DFT results

1. Mg2Zn2In (space group Cmmm): r2SCAN unscreened plasma energy of free electrons 8.67 eV, least unscreened plasma energy over polarisations 8.13 eV, lowest plasmon 11.72 eV, plasmonic quality −ε1/ε2 at 633 nm 0.77, sunlight absorbed by an opaque piece 17 %, daylight through a 10 nm film 14 %
2. ThCr2Si2-type BaRh₂As₂: r2SCAN unscreened plasma energy of free electrons 4.06 eV, least unscreened plasma energy over polarisations 3.84 eV, lowest plasmon 10.81 eV, sunlight absorbed by an opaque piece 52 %, daylight through a 10 nm film 36 %, width of hyperbolic range 0.00 eV
3. LiPd₂Au₅ (space group I4/mmm): r2SCAN unscreened plasma energy of free electrons 6.40 eV, least unscreened plasma energy over polarisations 6.05 eV, plasmonic quality −ε1/ε2 at 633 nm 0.71, sunlight absorbed by an opaque piece 31 %, daylight through a 10 nm film 32 %, width of hyperbolic range 0.00 eV
4. PaIrAl₅ (space group P4/mmm): r2SCAN unscreened plasma energy of free electrons 3.95 eV, least unscreened plasma energy over polarisations 2.06 eV, lowest plasmon 16.55 eV, plasmonic quality −ε1/ε2 at 633 nm 0.06, sunlight absorbed by an opaque piece 45 %, daylight through a 10 nm film 25 %
5. SrAu12Al6 (space group R-3m): r2SCAN unscreened plasma energy of free electrons 5.25 eV, least unscreened plasma energy over polarisations 4.92 eV, plasmonic quality −ε1/ε2 at 633 nm 1.5, sunlight absorbed by an opaque piece 20 %, daylight through a 10 nm film 27 %, width of hyperbolic range 0.00 eV
6. TiMnB₄ (space group P6/mmm): r2SCAN unscreened plasma energy of free electrons 2.93 eV, least unscreened plasma energy over polarisations 2.35 eV, lowest plasmon 23.88 eV, sunlight absorbed by an opaque piece 44 %, daylight through a 10 nm film 23 %, width of hyperbolic range 0.00 eV
7. Ca₃Ni₇In₂ (space group R3̄m): r2SCAN unscreened plasma energy of free electrons 2.99 eV, least unscreened plasma energy over polarisations 2.43 eV, lowest plasmon 8.77 eV, plasmonic quality −ε1/ε2 at 633 nm 0.44, sunlight absorbed by an opaque piece 39 %, daylight through a 10 nm film 34 %
8. Ca₃AuGe₃ (space group C2/m): r2SCAN unscreened plasma energy of free electrons 2.67 eV, least unscreened plasma energy over polarisations 1.56 eV, lowest plasmon 13.55 eV, sunlight absorbed by an opaque piece 56 %, daylight through a 10 nm film 26 %, width of hyperbolic range 0.25 eV
9. MgPtAu (space group Cm): r2SCAN unscreened plasma energy of free electrons 6.27 eV, least unscreened plasma energy over polarisations 5.12 eV, plasmonic quality −ε1/ε2 at 633 nm 0.36, sunlight absorbed by an opaque piece 36 %, daylight through a 10 nm film 28 %, width of hyperbolic range 0.00 eV
10. AgTa4S8 (space group P63/mmc): r2SCAN unscreened plasma energy of free electrons 2.10 eV, least unscreened plasma energy over polarisations 0.73 eV, lowest plasmon 1.20 eV, width of clear window above plasmon 0.00 eV, sunlight absorbed by an opaque piece 71 %, daylight through a 10 nm film 68 %
11. CaCuZn11 (space group C2/m): r2SCAN unscreened plasma energy of free electrons 6.25 eV, least unscreened plasma energy over polarisations 5.72 eV, lowest plasmon 11.84 eV, plasmonic quality −ε1/ε2 at 633 nm 0.57, sunlight absorbed by an opaque piece 24 %, daylight through a 10 nm film 15 %
12. Ca₂LaSn (space group P4/mmm): r2SCAN unscreened plasma energy of free electrons 2.82 eV, least unscreened plasma energy over polarisations 2.41 eV, lowest plasmon 11.11 eV, sunlight absorbed by an opaque piece 52 %, daylight through a 10 nm film 29 %, width of hyperbolic range 0.00 eV
13. CaNiZn (space group C2/m): r2SCAN unscreened plasma energy of free electrons 4.58 eV, least unscreened plasma energy over polarisations 3.06 eV, lowest plasmon 11.26 eV, plasmonic quality −ε1/ε2 at 633 nm 0.46, sunlight absorbed by an opaque piece 38 %, daylight through a 10 nm film 37 %
14. Sr₂Ni₃RhSn₄ (space group P4̄m2): r2SCAN unscreened plasma energy of free electrons 4.18 eV, least unscreened plasma energy over polarisations 3.10 eV, lowest plasmon 12.59 eV, plasmonic quality −ε1/ε2 at 633 nm 0.50, sunlight absorbed by an opaque piece 39 %, daylight through a 10 nm film 39 %
15. Nb₆GaAl (space group Pm3̄): r2SCAN unscreened plasma energy of free electrons 4.31 eV, lowest plasmon 19.32 eV, plasmonic quality −ε1/ε2 at 633 nm 0.04, sunlight absorbed by an opaque piece 36 %, daylight through a 10 nm film 18 %, mean interband ε2 from 800 to 2500 nm 45
16. Pd8SnBi2 (space group Immm): r2SCAN unscreened plasma energy of free electrons 4.89 eV, least unscreened plasma energy over polarisations 3.81 eV, plasmonic quality −ε1/ε2 at 633 nm 0.40, sunlight absorbed by an opaque piece 36 %, daylight through a 10 nm film 27 %, width of hyperbolic range 0.00 eV